OH-covered a-SiO2 with 4.1 OH nm⁻², reaction O-SiHCl2* + H2O → O-SiHCl(OH)* + HCl (co-reactant's ligand exchange; following O-H* + SiHCl3 → O-SiHCl2* + HCl; the grafted Si is bonded to one O of the surface), 1.45 nm² slab cell | ωB97M-V//r2SCAN+rVV10 with a CCSD(T) cluster correction (remark: r2SCAN+rVV10 missed its lab check on barriers; one patch of a glass that a learned potential made) | activation barrier (from the adsorbed state): 0.67 eV | transition-state energy (relative to the separated reactants): 0.15 eV | reverse barrier (from the adsorbed products): 0.74 eV | overall barrier (largest rise from any state to a later one, desorption included): 0.76 eV
otherwise clean Si(001)-2×1 with rebonded SB steps, reaction H* + H* → H2(g) (recombinative desorption) at the two atoms of the upper terrace's last dimer (Si-H and Si-H), 4.73 nm² cell | r2SCAN+rVV10 (remark: this method missed its lab check on barriers; the steps were kept buckled, though a level form with spins is lower in some methods) | activation barrier: 2.44 eV | reverse barrier (from the adsorbed products): 0.50 eV